DFT results

When the (11-20) surface of SiC (P-6m2) (6.2 Å film) is calculated with PET-OMat-S (machine-learned potential), the specific surface energy is 2.06 J/m2. Experiment gives SiC (hexagonal, P63mc) a mean surface energy of 3 J/m². We ran PBE+rVV10L on a Li1 Ni1 S1 Se1(11-20) slab (P3m1) (thickness t = 3.5 Å) (remark: doubtful: it includes the strain energy of another functional's geometry) and found that its specific surface energy is 0.46 J/m2. When an intermetallic WPt(001) slab (Pmma) (thickness t = 19.9 Å) is calculated with EAM (force field), the specific surface energy is 1.93 J/m2. When a C1 Mo1 S1 Ti1(11-20) slab (P-6m2) (thickness t = 8.0 Å) is calculated with PBE, the specific surface energy is 1.63 J/m2. We ran PBE on a Bi2 Sb2 Se3 Te3(010) slab (Cm) (thickness t = 4.2 Å) and found that its specific surface energy is 0.14 J/m2. We ran r²SCAN on a Se1 Sn3 Te2(11-20) slab (P-3m1) (thickness t = 4.5 Å) (remark: doubtful: it includes the strain energy of another functional's geometry) and found that its specific surface energy is 0.17 J/m2. When the (11-20) surface of CuNbO3 (R-3c) (10.3 Å film) is calculated with rev-vdW-DF2 (remark: doubtful: it includes the strain energy of another functional's geometry), the specific surface energy is 0.89 J/m2. When the (001) surface of Cr (Im-3m) (5.6 Å film) is calculated with LDA (remark: doubtful: it includes the strain energy of another functional's geometry), the specific surface energy is 4.25 J/m2. In the lab, Cr (Im-3m) shows a mean surface energy of 2.3 J/m² (at the melting point).